DFT results

With r2SCAN + T-matrix and Boltzmann transport, we obtain for a Sb_Zn center in ZnO (charge +1, no free-carrier scattering, 1e20 defects/cm³) (remark: this method missed its lab check on dopants that give free carriers; the defect's scattering is probably a little low) a mean phonon-defect scattering rate from the force-constant change alone (1.5 THz) of 99 ns⁻¹, a mean phonon-defect scattering rate from the force-constant change alone (2 THz) of 160 ns⁻¹, a mean phonon-defect scattering rate from the force-constant change alone (3 THz) of 53 ns⁻¹ and a mean phonon-defect scattering rate from the force-constant change alone (4 THz) of 45 ns⁻¹.
With HSE06 (partly with r2SCAN force constants) + T-matrix and Boltzmann transport, we obtain for a Feᵢ center in cubic diamond (C) (charge +1, 1 unpaired electron, no free-carrier scattering, 1e20 defects/cm³) (remark: the same calculation in r2SCAN missed its lab check on dopants that give free carriers; leaves out scattering by the defect's spin or reorientation; from a small supercell, whose images affect the defect strongly) a mean phonon-defect scattering rate from the force-constant change alone (4 THz) of 5.9 ns⁻¹, a mean phonon-defect scattering rate from the force-constant change alone (6 THz) of 65 ns⁻¹, a mean phonon-defect scattering rate from the force-constant change alone (8 THz) of 390 ns⁻¹, a mean phonon-defect scattering rate from the force-constant change alone (12 THz) of 180 ns⁻¹, a mean phonon-defect scattering rate from the force-constant change alone (16 THz) of 190 ns⁻¹ and a mean phonon-defect scattering rate from the force-constant change alone (24 THz) of 200 ns⁻¹.
With r2SCAN + T-matrix and Boltzmann transport, we obtain for a Be_C center in 4H-SiC (4H polytype, quasi-cubic (k) C site, charge +4, Be relaxed off the site, like an interstitial beside a vacancy, no free-carrier scattering, 1e20 defects/cm³) (remark: this method missed its lab check on dopants that give free carriers; the defect's scattering is probably a little low) a mean phonon-defect scattering rate from the force-constant change alone (2 THz) of 0.28 ns⁻¹, a mean phonon-defect scattering rate from the force-constant change alone (3 THz) of 2.0 ns⁻¹, a mean phonon-defect scattering rate from the force-constant change alone (4 THz) of 19 ns⁻¹, a mean phonon-defect scattering rate from the force-constant change alone (6 THz) of 200 ns⁻¹, a mean phonon-defect scattering rate from the force-constant change alone (8 THz) of 130 ns⁻¹ and a mean phonon-defect scattering rate from the force-constant change alone (12 THz) of 180 ns⁻¹.
Calculations on a C_B center in BN (space group F4̄3m) (charge -1, C relaxed off the site, no free-carrier scattering, 1e20 defects/cm³) with PBEsol (partly with r2SCAN force constants) + T-matrix and Boltzmann transport (remark: the same calculation in r2SCAN missed its lab check on dopants that give free carriers; the defect's scattering is probably a little low) yield a mean phonon-defect scattering rate from the force-constant change alone (3 THz) of 0.16 ns⁻¹, a mean phonon-defect scattering rate from the force-constant change alone (4 THz) of 0.56 ns⁻¹, a mean phonon-defect scattering rate from the force-constant change alone (6 THz) of 4.1 ns⁻¹, a mean phonon-defect scattering rate from the force-constant change alone (8 THz) of 32 ns⁻¹, a mean phonon-defect scattering rate from the force-constant change alone (12 THz) of 68 ns⁻¹ and a mean phonon-defect scattering rate from the force-constant change alone (16 THz) of 96 ns⁻¹.
With PBEsol (partly with r2SCAN force constants) + T-matrix and Boltzmann transport, we obtain for a Pd_Al center in AlN (neutral, 3 unpaired electrons, 1e20 defects/cm³) (remark: the same calculation in r2SCAN missed its lab check; leaves out scattering by the defect's spin or reorientation) a mean phonon-defect scattering rate from the force-constant change alone (2 THz) of 0.39 ns⁻¹, a mean phonon-defect scattering rate from the force-constant change alone (3 THz) of 2.5 ns⁻¹, a mean phonon-defect scattering rate from the force-constant change alone (4 THz) of 15 ns⁻¹, a mean phonon-defect scattering rate from the force-constant change alone (6 THz) of 150 ns⁻¹, a mean phonon-defect scattering rate from the force-constant change alone (8 THz) of 92 ns⁻¹ and a mean phonon-defect scattering rate from the force-constant change alone (12 THz) of 69 ns⁻¹.
Calculations on a Sb_P center in InP (neutral, 1e20 defects/cm³) with PBEsol (partly with r2SCAN force constants) + T-matrix and Boltzmann transport (remark: the same calculation in r2SCAN missed its lab check) yield a mean phonon-defect scattering rate from the force-constant change alone (0.5 THz) of 0.0081 ns⁻¹, a mean phonon-defect scattering rate from the force-constant change alone (1 THz) of 0.29 ns⁻¹, a mean phonon-defect scattering rate from the force-constant change alone (1.5 THz) of 12 ns⁻¹, a mean phonon-defect scattering rate from the force-constant change alone (2 THz) of 27 ns⁻¹ and a mean phonon-defect scattering rate from the force-constant change alone (3 THz) of 0.76 ns⁻¹.
With r2SCAN + T-matrix and Boltzmann transport, we obtain for a Fe_Al center in α-Al₂O₃ (charge +2, 3 unpaired electrons, no free-carrier scattering, 1e20 defects/cm³) (remark: this method missed its lab check on dopants that give free carriers; the defect's scattering is probably a little low; leaves out scattering by the defect's spin or reorientation) a mean phonon-defect scattering rate from the force-constant change alone (2 THz) of 0.29 ns⁻¹, a mean phonon-defect scattering rate from the force-constant change alone (3 THz) of 1.5 ns⁻¹, a mean phonon-defect scattering rate from the force-constant change alone (4 THz) of 5.2 ns⁻¹, a mean phonon-defect scattering rate from the force-constant change alone (6 THz) of 45 ns⁻¹, a mean phonon-defect scattering rate from the force-constant change alone (8 THz) of 88 ns⁻¹ and a mean phonon-defect scattering rate from the force-constant change alone (12 THz) of 120 ns⁻¹.
With r2SCAN + T-matrix and Boltzmann transport, we obtain for a Ta_Al center in AlAs (neutral, 2 unpaired electrons, 1e20 defects/cm³) (remark: this method missed its lab check; leaves out scattering by the defect's spin or reorientation) a mean phonon-defect scattering rate from the force-constant change alone (0.5 THz) of 0.012 ns⁻¹, a mean phonon-defect scattering rate from the force-constant change alone (1 THz) of 0.22 ns⁻¹, a mean phonon-defect scattering rate from the force-constant change alone (1.5 THz) of 1.4 ns⁻¹, a mean phonon-defect scattering rate from the force-constant change alone (2 THz) of 6.5 ns⁻¹, a mean phonon-defect scattering rate from the force-constant change alone (3 THz) of 40 ns⁻¹ and a mean phonon-defect scattering rate from the force-constant change alone (4 THz) of 25 ns⁻¹.